At the r²SCAN level, Br3ClKOV (P1) (+1.5% biaxial strain parallel to (001)) shows a (001) out-of-plane strain of -0.734 %.
Experiment gives C2CoN2S2 (C2/m) a formation enthalpy of 24.2 kcal/mol (298 K, thiocyanate). According to rVV10, C2CoN2S2 (C2/m) (remark: doubtful) has an enthalpy of formation of 0.06 eV atom⁻¹.
At the PBEsol+SOC level, AuNi4 (R-3m) (at a pressure of 8 GPa) shows a net magnetic moment μ of 0.46 Bohr magnetons per atom.
According to rMS-RPBEl, BaBrKSe (P4/mmm) has an effective mass of electrons of 0.51 mₑ.
According to r²SCAN, MgCdZnTe3 (Imm2) has a cell length a of 4.492 angstrom, a b lattice parameter of 4.501 angstrom, a lattice parameter c of 19.26 angstrom, a mass per unit volume of 4.987 g/cm³, a mean distance to the closest neighbouring atom of 2.738 angstrom and an average distance from Te to its 4 nearest neighbors of 2.764 angstrom.
At the PET-OMAD-S (machine-learned potential) level, Cd2S2Se3Zn3 (R3m) (+1% biaxial strain parallel to (11-20)) (remark: without LO-TO splitting) shows a highest-frequency Γ mode without LO–TO splitting of 315 1/cm.
At the r2SCAN+SOC level, AgBaLaS3 (Cmcm) (uniaxially strained by -1.5% along [001]) shows a calculated E_gap of 2.19 eV.
According to rVV10, WMo3Se7Te (P3m1) (at 4.5 GPa) (remark: without LO-TO splitting) has a highest-frequency Γ mode without LO–TO splitting of 339 1/cm.
At the r2SCAN+rVV10 level, Ni8Sn (I4/mmm) shows an enthalpy of formation of -0.02 eV atom⁻¹.
According to r2SCAN-L, PdYZn4 (R3m) has an average volume per atom of 16.8 Å3/atom.
According to PET-OMat-S (machine-learned potential), AlGa2Pd2Y (P-3m1) has an enthalpy of formation of -0.75 eV atom⁻¹.
At the PET-OMAD-S (machine-learned potential) level, La3Tl2 (Immm) shows an average volume per atom of 31.1 Å3/atom.
At the GGA-PBEsol level, Ga2MoWO8F2 (P-4m2) shows a bulk elastic modulus of 101 GPa.
At the DFT-LDA level, PdSn2 (Fm-3m) shows a bulk elastic modulus of 101 GPa.
At the RPA@r2SCAN level, AlN (P63/mmc) shows a ΔE relative to the WZ phase of 332.0 meV atom⁻¹.
At the GLLB-SC level, B1 ClLi shows a harmonic mean of the directional hole effective masses of 1.270 mₑ.
At the DFT-LDA level, C2HfN2V3 (P3m1) (remark: doubtful: it includes the strain energy of another functional's geometry) shows an enthalpy of formation of -0.82 eV atom⁻¹.
At the HSE level, In3GaP3Sb (Pmm2) shows a calculated lowest direct band-gap energy E_dir of 0.553 eV, an arithmetic mean of the Voigt and Reuss shear moduli of 34.76 GPa, an isotropic Young's modulus in the Voigt–Reuss–Hill (VRH) scheme of 88.24 GPa, a νH of 0.269, an estimated Vickers hardness (empirical correlation) of 5.249 GPa and a polycrystalline P-wave velocity of 4.705 km s⁻¹.
At the r2SCAN+D3(BJ) level, SeTe2 (P1) (-1% biaxial strain parallel to (001)) shows an average volume per atom of 31.0 Å3/atom.
According to r²SCAN, BiLaO6Ra2 (C2/m) has an average volume per atom of 17.6 Å3/atom.
Experiment gives unstrained HO (P41212) a = 4.004, c = 7.832 Å (single crystal, 110 K, neutron diffraction). At the HSE06+D3 level, solid hydrogen peroxide (HO) (+2.4% biaxial strain parallel to (110)) (remark: doubtful: two programs disagree under rVV10) shows a cell length a of 4.051 angstrom.
According to PET-OMAD-S (machine-learned potential), As4B5In2P3 (R3m) (remark: without LO-TO splitting) has a highest-frequency Γ mode without LO–TO splitting of 758 1/cm.
According to DFT-LDA, HfZrN2O (I4mm) (+1.5% uniaxial strain along [110]) has a total energy per atom referenced to zero strain of 2.791 meV atom⁻¹ and a uniaxial stress (tension positive) of 3.539 GPa.
At the r²SCAN level, LaO2 (C2/m) shows a lowest zone-center optical phonon frequency (negative if imaginary) of 101.2 1/cm.